First-principles data

formula & method & remark & result \\
\hline
Si (110) covered by NiGe & r²SCAN with HSE06 band edges & - & Schottky barrier Φ$_n$ 0.570 eV; Schottky barrier Φ$_p$ 0.549 eV \\
Pd$_7$Se$_2$ (10-1)/MoO$_3$ (100) interface & r²SCAN+rVV10 with HSE06 band edges & this method failed a lab check: a barrier's change between two metals on one substrate & Schottky barrier Φ$_n$ 0.279 eV; Schottky barrier Φ$_p$ 2.92 eV \\
P21/m HfTe3(001) on P4/nmm WO3(001) & r²SCAN+rVV10 with HSE06 band edges & this method failed a lab check: a barrier's change between two metals on one substrate & Schottky barrier Φ$_n$ -0.123 eV; Schottky barrier Φ$_p$ 1.79 eV \\
TiRu (100)/ZnSb$_2$O$_6$ (100) interface & r²SCAN+rVV10 with HSE06 band edges & this method failed a lab check: a barrier's change between two metals on one substrate & Schottky barrier Φ$_n$ -0.748 eV; Schottky barrier Φ$_p$ 3.56 eV \\
4H-SiC covered by amorphous Lu$_{0.6}$P$_{0.4}$O$_{1.9}$ & r²SCAN with hybrid band edges & a learned potential made the glass; this method failed a lab check: barrier for electrons & conduction band offset E$_c$(Lu$_{0.6}$P$_{0.4}$O$_{1.9}$) − E$_c$(4H-SiC) 2.15 eV \\
V$_5$Si$_3$ (100)/cubic GaN (110) interface & r²SCAN+rVV10 with HSE06 band edges & this method failed a lab check: a barrier's change between two metals on one substrate & Schottky barrier Φ$_n$ 0.982 eV; Schottky barrier Φ$_p$ 2.02 eV \\
W$_2$B (001)/WO$_3$ (001) interface & r²SCAN+rVV10 with HSE06 band edges & this method failed a lab check: a barrier's change between two metals on one substrate & Schottky barrier Φ$_n$ -1.10 eV; Schottky barrier Φ$_p$ 2.76 eV \\
CuPd (110)–polar orthorhombic hafnia-structured HfO$_2$ (210) interface & r²SCAN+rVV10 with HSE06 band edges & - & Schottky barrier Φ$_n$ 3.08 eV \\
monolayer ZrSe$_2$ contacted by W (111) & r²SCAN+rVV10 with HSE06 band edges & the sheet didn't stay whole; this method failed a lab check: a barrier's change between two contacts, against spectra & Schottky barrier Φ$_n$ 0.354 eV; Schottky barrier Φ$_p$ 0.689 eV \\
In (101)/Cu$_3$TaSe$_4$ (110) interface & r²SCAN+rVV10 with HSE06 band edges & this method failed a lab check: a barrier's change between two metals on one substrate & Schottky barrier Φ$_n$ 0.911 eV; Schottky barrier Φ$_p$ 1.48 eV \\
Im-3m V(110) on P63mc AlN(0001)A, fit 3 & r²SCAN+rVV10 with HSE06 band edges & this method failed a lab check: a barrier's change between two metals on one substrate & Schottky barrier Φ$_n$ 3.01 eV; Schottky barrier Φ$_p$ 2.64 eV \\
V$_2$GaC (0001)/ZnSiN$_2$ (010) interface, fit 2 & r²SCAN+rVV10 with HSE06 band edges & this method failed a lab check: a barrier's change between two metals on one substrate & Schottky barrier Φ$_n$ 1.90 eV; Schottky barrier Φ$_p$ 2.98 eV \\
Ru on ZnS(110) & r²SCAN with HSE06 band edges & this method failed a lab check: a barrier's change between two contacts on one III–V crystal; this method failed a lab check: a barrier's change between two nitrides or other such compounds on Si or Ge & Schottky barrier Φ$_n$ 1.34 eV; Schottky barrier Φ$_p$ 2.02 eV \\
Pm-3m Ti3AlC(100) on Fm-3m MgO(100), fit 2 & r²SCAN+rVV10 with HSE06 band edges & this method failed a lab check: a barrier's change between two metals on one substrate & Schottky barrier Φ$_n$ 2.61 eV; Schottky barrier Φ$_p$ 4.08 eV \\
VP (10-10)/AlN (10-10) interface & r²SCAN+rVV10 with HSE06 band edges & this method failed a lab check: a barrier's change between two metals on one substrate & Schottky barrier Φ$_n$ 2.60 eV; Schottky barrier Φ$_p$ 3.04 eV \\
YZn (100)/CaTiO$_3$ (010) interface & r²SCAN+rVV10 with HSE06 band edges & this method failed a lab check: a barrier's change between two metals on one substrate & Schottky barrier Φ$_n$ 0.183 eV; Schottky barrier Φ$_p$ 3.74 eV \\
SiGe (001) covered by Lu$_5$Si$_3$ & r²SCAN with HSE06 band edges & - & Schottky barrier Φ$_n$ 0.217 eV; Schottky barrier Φ$_p$ 0.817 eV \\
Si (111) covered by PdCoO$_2$ & r²SCAN with HSE06 band edges & this method failed a lab check: a barrier's change between two nitrides or other such compounds on Si or Ge & Schottky barrier Φ$_n$ 0.207 eV; Schottky barrier Φ$_p$ 0.912 eV \\
Si (110) covered by CaSi, with Pt segregation & r²SCAN with HSE06 band edges & this method failed a lab check: a barrier's change on adding atoms & Schottky barrier Φ$_n$ 0.660 eV; Schottky barrier Φ$_p$ 0.459 eV \\
Ti$_2$AlN (0001)/In$_4$Sn$_3$O$_{12}$ (001) interface & r²SCAN+rVV10 with HSE06 band edges & this method failed a lab check: a barrier's change between two metals on one substrate & Schottky barrier Φ$_n$ -0.761 eV; Schottky barrier Φ$_p$ 3.54 eV \\
Ag (100)/BaO (100) interface & r²SCAN+rVV10 with HSE06 band edges & this method failed a lab check: a barrier's change between two metals on one substrate & Schottky barrier Φ$_n$ 1.45 eV; Schottky barrier Φ$_p$ 1.77 eV \\
In$_2$AsP (110) covered by Hf$_3$Si$_2$ & r²SCAN with HSE06 band edges & this method failed a lab check: a barrier's change between two contacts on one III–V crystal; this method failed a lab check: a barrier's change between two nitrides or other such compounds on Si or Ge & Schottky barrier Φ$_n$ -0.00266 eV; Schottky barrier Φ$_p$ 0.753 eV \\
NiSi$_2$ (111)/SnO$_2$ (100) interface & r²SCAN+rVV10 with HSE06 band edges & this method failed a lab check: a barrier's change between two metals on one substrate & Schottky barrier Φ$_n$ -0.142 eV; Schottky barrier Φ$_p$ 2.99 eV \\
monolayer InSe contacted by Os (10-10) & r²SCAN+rVV10 with HSE06 band edges & the sheet didn't stay whole; this method failed a lab check: a barrier's change between two contacts, against spectra & Schottky barrier Φ$_n$ 0.922 eV; Schottky barrier Φ$_p$ 1.49 eV \\